First-principles data

HSE gives an O vacancy near the interface of amorphous La2O3 on amorphous HfO2 (0.5 Å into the amorphous HfO2 from interface 1, at a site bonded to 2 Hf + 2 La) (remark: one site in one model; this method missed its lab check) an isotropic Hf-177 hyperfine coupling of the atom with the most spin (charge state +1) of 205.4 MHz. HSE gives missing O atom near the interface of a HfO₂ film on GaAs(110) (2.0 Å from the upper (110) face of GaAs, interface 1, into amorphous HfO₂, 3 Hf bonded) (remark: one site in one model; this method missed its lab check) an isotropic Hf-177 hyperfine coupling of the atom with the most spin (charge state +1) of 86.3 MHz.